Calculated properties

Crystal & Case & Functional & Intrinsic atomic orbital (IAO) charge on the Si center [e] & IAO partial charge of the leaving silicon atom [e] & Bond order (Wiberg) of the new Si–O linkage \\
\hline
the second intermediate in the aqueous cleavage of the Si-Si bond of SiH(SiH3)2-SiH3 (a cluster model of silicon) by OH⁻ & 4 further explicit waters, etchant at 1 mol/L, associative path; at this point: with the bond broken and a new group on the center & ωB97M-V/SMD//B3LYP-D4 & 0.66 & -0.20 & 0.74 \\